DFT results

BiMg3Rh3 [R-3m, rhombohedral]
functional: r²SCAN
shear modulus: 49 GPa
Young's modulus: 128 GPa